First-principles data

Crystal  Space group  System  Method  Remark  Surface energy [J/m²]
(010) SnZnN2 surface  #26  -  r2SCAN meta-GGA  -  0.99
(110) Sn4Ra9O17 surface  #82  differently terminated  r2SCAN meta-GGA  may be polar  0.76
(130) CuPt2B surface  #63  -  r2SCAN meta-GGA  -  1.31
CoNiAl2  Fm-3m  (111) surface  r2SCAN meta-GGA  -  2.50
(0001) AlGaTe2 surface  #160  -  r2SCAN meta-GGA  -  0.03
(20-21) Zr2CN surface  #194  -  r2SCAN meta-GGA  -  2.04
MoB2O6  Pbcm  (100) surface  r²SCAN+U+rVV10  -  0.27
(0001) YLiO2 surface  #166  differently terminated  r2SCAN meta-GGA  may be polar  2.19